RaSrBr<sub>4</sub> [R-3m], Y<sub>Sr</sub>, 1 in 4 by DFT-HSE06 → total spin moment per cell 1 μ_B, maximum site-projected spin moment 0.660 μ_B
SrCaSi [P31m], Ga<sub>Si</sub> (next to 6 Ca and 3 Sr), 1 in 9 by HSEsol → total spin moment per cell 1 μ_B, maximum site-projected spin moment 0.046 μ_B
Mg<sub>3</sub>BN<sub>3</sub> [P6<sub>3</sub>/mmc], Mn<sub>B</sub>, 1 in 6 by DFT-PBEsol → total spin moment per cell 2 μ_B, maximum site-projected spin moment 1.585 μ_B
Sr<sub>2</sub>TeI<sub>2</sub> [P-3m1], Sb<sub>Te</sub>, 1 in 7 by r2SCAN+D3(BJ) → total spin moment per cell 1 μ_B
rhombohedral perovskite LaGaO<sub>3</sub>, Gd<sub>La</sub>, 1 in 8 by DFT-r2SCAN → total spin moment per cell 7 μ_B, maximum site-projected spin moment 6.942 μ_B
dolomite-type SrMgC<sub>2</sub>O<sub>6</sub>, Ga<sub>C</sub>, 1 in 8 by r2SCAN+rVV10 → total spin moment per cell 1 μ_B, maximum site-projected spin moment 0.171 μ_B
Rb<sub>3</sub>SbF<sub>6</sub> [R3], Hf<sub>Sb</sub>, 1 in 4 by rVV10 (remark: doubtful) → total spin moment per cell 0.245 μ_B, maximum site-projected spin moment 0.014 μ_B
Na<sub>2</sub>LiRhH<sub>6</sub> [Fm-3m], V<sub>Na</sub> (q = 0), 40-atom cell by vdW-DF2 → total spin moment per cell 1 μ_B, maximum site-projected spin moment 0.170 μ_B
HfCl2Br2 [P2/c], Te substituting for Br, 1 in 12 by DFT-r2SCAN → total spin moment per cell 1 μ_B, maximum site-projected spin moment 0.515 μ_B
Sr<sub>3</sub>TiO<sub>5</sub> [I4/mcm], Rb<sub>Sr</sub> (10-fold site), 1 in 12 by BLYP → total spin moment per cell 1.003 μ_B, maximum site-projected spin moment 0.206 μ_B
Gd2O3 [Ia-3], K substituting for Gd (site 1 of 2), 1 in 16 by DFT-r2SCAN → total spin moment per cell 103 μ_B, maximum site-projected spin moment 6.891 μ_B
VMoO<sub>5</sub> [P4/n], Cr<sub>V</sub>, 1 in 4 by r2SCAN+rVV10 → total spin moment per cell 5 μ_B
Bi<sub>2</sub>S<sub>3</sub>O<sub>12</sub> [C2/c], Br<sub>O</sub> (site 1 of 6), 1 in 24 by vdW-DF-cx → total spin moment per cell 1 μ_B, maximum site-projected spin moment 0.416 μ_B
Ba5Nb4O15 [P-3m1], Sn substituting for Nb (6-fold site), 1 in 4 by DFT-r2SCAN → total spin moment per cell 1.001 μ_B, maximum site-projected spin moment 0.169 μ_B
Cd<sub>2</sub>Zn<sub>5</sub>S<sub>5</sub>Se<sub>2</sub> [R3m], Sb<sub>S</sub> (site 4 of 5), 1 in 15 by r2SCAN+D3(BJ)-ATM → total spin moment per cell 1 μ_B, maximum site-projected spin moment 0.255 μ_B
Ba<sub>2</sub>CuSi<sub>2</sub>O<sub>7</sub> [C2/c], V<sub>Ba</sub> (q = 0), 24-atom cell by DFT-r2SCAN → total spin moment per cell 0.000 μ_B, maximum site-projected spin moment 0.000 μ_B